| Formula | Space group | Case | Theory | Result | lab value |
|---|---|---|---|---|---|
| Fe2Ba3O6 | I4/mmm | - | rigid-ion Morse (force field) | frequency of the lowest Γ-point optical mode (negative values denote imaginary frequencies) 57.90 cm^-1 | - |
| wurtzite MgO | P63mc | at 6 GPa | GGA-PBEsol | frequency of the lowest Γ-point optical mode (negative values denote imaginary frequencies) 295.4 cm^-1; mean high-frequency relative permittivity 2.963; directionally averaged long-wavelength refractive index 1.721; optical birefringence (extraordinary minus ordinary) 0.000 | MgO (Fm-3m) at ambient pressure: refractive index = 1.736 (mean index); MgO (rocksalt, Fm-3m) at ambient pressure: electronic permittivity = 2.94 |
| Fe2VTi | P4/mmm | - | MACE-MPA-0 (machine-learned potential) | frequency of the lowest Γ-point optical mode (negative values denote imaginary frequencies) 157.4 cm^-1 | - |
| rock-salt zinc oxide | - | (001) in-plane biaxial strain of -1% | r2SCAN+D3(BJ)-ATM | frequency of the lowest Γ-point optical mode (negative values denote imaginary frequencies) 200.9 cm^-1 | - |
| Bi2Mg2Ca | P-3m1 | - | GGA-PBEsol | frequency of the lowest Γ-point optical mode (negative values denote imaginary frequencies) 57.21 cm^-1 | - |
| Ta3W2N5 | Amm2 | - | MACE-MPA-0 (machine-learned potential) | frequency of the lowest Γ-point optical mode (negative values denote imaginary frequencies) 66.16 cm^-1 | - |
| gallium arsenide (GaAs) | - | (001) in-plane biaxial strain of +2% | bond-order (force field) | frequency of the lowest Γ-point optical mode (negative values denote imaginary frequencies) 296.8 cm^-1 | - |
| CaGa2As2 | R-3m | +2% uniaxial strain along [11-20] | GGA-PBE | frequency of the lowest Γ-point optical mode (negative values denote imaginary frequencies) 69.39 cm^-1 | - |